Calculated properties

| Compound | Space group | Functional | Formation energy [eV per atom] |
|---|---|---|---|
| Cd₂Mg₃O₅ | R3̄m | r2SCAN meta-GGA | -2.21 |